1. vanadium titanium oxide (V2Ti2O7) [C2/m], (010) facet, t_film = 4.3 Å: PBEsol electronic DOS in a window of about ±0.2 eV centered on the Fermi energy 0.621 states/eV per atom, degree of spin polarisation around EF 99.40 %, largest atomic spin magnetic moment 1.373 μB
2. vanadium palladium silver sulfide (V2PdAgS4) [P-3m1]: vdW-DF-cx electronic DOS in a window of about ±0.4 eV centered on the Fermi energy 0.444 states/eV per atom
3. zirconium nickel silicide (ZrNi6Si4) [P-6m2], Ge_Si center (6-fold site), 12.5% Ge doping: MGGAC (remark: doubtful: the average over energy may be far from the value at the Fermi level itself, and can even change the other way) electronic DOS in a window of about ±0.4 eV centered on the Fermi energy 0.485 states/eV per atom
4. Na2CaP2O7 [P-1], Sb substituting for P (site 2 of 2), 1 in 8: r²SCAN (remark: doubtful: the cell isn't fully relaxed) calculated widest gap in the density of states around EF 4.297 eV, calculated energy of the lowest unoccupied state relative to the highest occupied state 4.297 eV